Calculated properties

According to r²SCAN, melilite-type Ca2BeSi2O7 (remark: signs depend on the cell's orientation) has an electronic part of the linear electro-optic coefficient r41 of 0.05 pm/V and an electronic part of the linear electro-optic coefficient r63 of 0.05 pm/V.
According to r²SCAN, CdZnGe2P4 [I-4] (remark: signs depend on the cell's orientation) has an electronic part of the linear electro-optic coefficient r63 of -3.87 pm/V, an electronic part of the linear electro-optic coefficient r41 of -3.77 pm/V, an electronic part of the linear electro-optic coefficient r13 of -0.12 pm/V and an electronic part of the linear electro-optic coefficient r51 of -0.12 pm/V.
According to r²SCAN and r²SCAN+rVV10, BaLa2S4 [I-42d] (remark: signs depend on the cell's orientation) has an electronic part of the linear electro-optic coefficient r41 of -0.51 pm/V and an electronic part of the linear electro-optic coefficient r63 of -0.50 pm/V.
According to r²SCAN, wurtz-stannite Ag2CdSiS4 (remark: signs depend on the cell's orientation) has an electronic part of the linear electro-optic coefficient r33 of -1.80 pm/V, an electronic part of the linear electro-optic coefficient r23 of 0.58 pm/V, an electronic part of the linear electro-optic coefficient r51 of 0.39 pm/V, an electronic part of the linear electro-optic coefficient r42 of 0.55 pm/V and an electronic part of the linear electro-optic coefficient r13 of 0.41 pm/V.
At the r²SCAN level, Cd2ZnS3 [Imm2] (remark: signs depend on the cell's orientation) shows an electronic part of the linear electro-optic coefficient r42 of 1.94 pm/V, an electronic part of the linear electro-optic coefficient r51 of -1.73 pm/V, an electronic part of the linear electro-optic coefficient r23 of 1.94 pm/V, an electronic part of the linear electro-optic coefficient r13 of -1.75 pm/V and an electronic part of the linear electro-optic coefficient r33 of 0.08 pm/V.
According to r²SCAN, LaGeSbO6 [P312] (remark: signs depend on the cell's orientation) has an electronic part of the linear electro-optic coefficient r22 of 0.29 pm/V and an electronic part of the linear electro-optic coefficient r41 of 0.00 pm/V.
At the r²SCAN level, VIrGe [F-43m] (remark: signs depend on the cell's orientation) shows an electronic part of the linear electro-optic coefficient r41 of -0.71 pm/V.
According to r²SCAN, BaAl2O(BO3)2 [R32] (remark: signs depend on the cell's orientation) has an electronic part of the linear electro-optic coefficient r11 of 0.73 pm/V and an electronic part of the linear electro-optic coefficient r41 of 0.00 pm/V.
According to r²SCAN, SrAl2SiO3N2 [P212121] (remark: signs depend on the cell's orientation) has an electronic part of the linear electro-optic coefficient r52 of 0.29 pm/V, an electronic part of the linear electro-optic coefficient r41 of 0.29 pm/V and an electronic part of the linear electro-optic coefficient r63 of 0.28 pm/V.
At the r²SCAN level, Ag2TiTeO6 [R3] (remark: signs depend on the cell's orientation) shows an electronic part of the linear electro-optic coefficient r22 of -0.30 pm/V, an electronic part of the linear electro-optic coefficient r33 of 1.20 pm/V, an electronic part of the linear electro-optic coefficient r51 of 0.66 pm/V, an electronic part of the linear electro-optic coefficient r11 of 0.38 pm/V, an electronic part of the linear electro-optic coefficient r41 of 0.00 pm/V and an electronic part of the linear electro-optic coefficient r13 of 0.59 pm/V.
According to r²SCAN, SrLaGa3O7 [Cmm2] (remark: signs depend on the cell's orientation) has an electronic part of the linear electro-optic coefficient r51 of 0.02 pm/V, an electronic part of the linear electro-optic coefficient r42 of -0.06 pm/V, an electronic part of the linear electro-optic coefficient r33 of 0.01 pm/V, an electronic part of the linear electro-optic coefficient r13 of 0.02 pm/V and an electronic part of the linear electro-optic coefficient r23 of -0.07 pm/V.
At the r²SCAN and r²SCAN+rVV10 level, Ag3TaSe2S2 [Cmm2] (remark: signs depend on the cell's orientation) shows an electronic part of the linear electro-optic coefficient r33 of 0.87 pm/V, an electronic part of the linear electro-optic coefficient r51 of -0.66 pm/V, an electronic part of the linear electro-optic coefficient r23 of 0.40 pm/V, an electronic part of the linear electro-optic coefficient r13 of -0.66 pm/V and an electronic part of the linear electro-optic coefficient r42 of 0.41 pm/V.